Simulation summary

Sn12AgPd11Mg9Li15 (space group P3m1, trigonal) was studied in r2SCAN+rVV10, where its solar absorptance of a flat surface equals 34 %, its visible light transmittance of a film 10 nm thick equals 74 %, its LSPR quality factor −ε′/ε″ (λ = 633 nm) equals 1.34, its optical reflectance for 633 nm light equals 57 %, its absolute reflectance anisotropy between polarizations at 633 nm equals 2 points and its CIELAB a* − b* equals 57. Within DFT-r2SCAN, TaMn2 (space group P63/mmc) is found to have a solar absorptance of a flat surface of 41 %, a visible light transmittance of a film 10 nm thick of 16 %, a LSPR quality factor −ε′/ε″ (λ = 633 nm) of 0.00, an optical reflectance for 633 nm light of 58 %, a mean imaginary relative permittivity ε″ due to interband transitions in the 800–2500 nm range of 43.7 and an average C_abs/V of a small sphere in water (λ = 700–1350 nm) of 3.4 μm² per μm³.